Computed values

| Crystal | Space group | Method | Remark | Energy relative to the composition-weighted average of MgCd4O5 and MgHg4O5 in their I-4 forms [meV atom⁻¹] |
|---|---|---|---|---|
| ordered Mg0.2Cd0.4Hg0.4O | P1 | PBEsol | doubtful: the cell and its end members may not have kept one structure | -2.684 |